First-principles data

1. AlSb:C (F-43m, N_C = 5.4×10²⁰ cm⁻³, 3.12% of Al sites), periodic array of neutral dopants, at the undoped r2SCAN+rVV10 lattice, no spin-orbit coupling: HSE06 on r2SCAN geometries (remark: not checked against measurements) calculated undoped band-gap energy E_g0 1.739 eV, calculated dopant-induced band-gap change ΔE_g between host-derived band edges -0.016 eV
2. elementary step CH3CCH* + * → CH2CCH* + H* on Rh(100): harmonic transition-state theory on r2SCAN+rVV10//rev-vdW-DF2 (remark: the same calculation in rev-vdW-DF2 missed its lab check on barriers) log₁₀ of the forward rate constant k_f (s⁻¹) at 200 °C 8.3, log₁₀ of the forward rate constant k_f (s⁻¹) at 300 °C 9.0, log₁₀ of the forward rate constant k_f (s⁻¹) at 400 °C 9.5, log10 of the reverse rate constant in s⁻¹ at 300 °C, per site at unit coverages 7.8, log₁₀ of the surface reaction probability per collision from the gas phase at 300 °C 0.0
3. the aqueous oxidation of the Si-Si bond of SiH2(OH)-SiH3 (a cluster model of silicon) by H2O2 with HF, 3 further explicit waters, etchant at 1 mol/L, its parts already together, multistep oxidation: ωB97M-V/C-PCM//B3LYP-D4 (remark: this method missed its lab check) ΔG of the reactant complex vs. separated reactants (25 °C) 20.4 kJ/mol, Gibbs energy change at 25 °C on going from the separated reactants to transition state 1 (Si-O formation accompanied by 5 H transfers) 69.3 kJ/mol, ΔG(INT) vs. separated reactants (adduct, 25 °C) 37.1 kJ/mol, Gibbs free energy of TS2 (Si–O bond formation, Si–Si and O–O bond cleavage, 2 H transfers) relative to the separated reactants at 25 °C 106.0 kJ/mol, relative free energy of the product complex (PC) at 25 °C, with the sum of the isolated reactants set to zero -517.2 kJ/mol
4. hydroxylated m-ZrO2(-111) at a bridging OH coverage of 4.5 nm⁻², Zr atom (in C4H11N2Zr; bonded to 2 N and C, and to 2 O of the surface) of the adsorbed product of the step O-Zr(NMe2)3* → O-Zr(NMe2)(NMeCH2)* + HNMe2 (earlier: Zr(NMe2)4 binds at O-H and loses NMe2 as HNMe2), coverage 0.75 per nm²: PBEsol ΔSCF on r2SCAN+rVV10 geometries (remark: its lab check passed, but had no case like this; the product may have lower forms; less sure for a transition metal in a compound) Zr 3d5/2 relative binding energy (substrate line set to zero) -1.01 eV